gas-phase dissociative electron attachment e⁻ + n-C4F9 → C2F5⁻ + C2F4, parent molecule: nonafluorobutyl radical; ωB97M-V//ωB97X-D3(BJ) (remark: not checked against measurements); thermodynamic threshold energy at 0 K: -0.37 eV